Simulation summary

## La2PdAu3Si4 (space group P-4m2)
DFT (r2SCAN) results
distance between the nearest gold and silicon atoms: 2.52 Å
distance between the nearest palladium and silicon atoms: 2.54 Å
distance between the nearest lanthanum and silicon atoms: 3.34 Å

## SrNpIrO6 (space group P-31c)
r²SCAN+U results
distance between the nearest iridium and oxygen atoms: 2.00 Å
distance between the nearest neptunium and oxygen atoms: 2.09 Å
distance between the nearest strontium and oxygen atoms: 2.51 Å

## Rb2KPbCl6 (space group P2_1/c)
r²SCAN+rVV10 results
distance between the nearest lead and chlorine atoms: 2.69 Å
distance between the nearest potassium and chlorine atoms: 3.00 Å
distance between the nearest rubidium and chlorine atoms: 3.25 Å

## Y2MgCo2 (space group C2/c)
DFT (r2SCAN) results
shortest Co–Co distance: 2.19 Å
distance between the nearest magnesium and cobalt atoms: 2.68 Å
distance between the nearest yttrium and cobalt atoms: 2.87 Å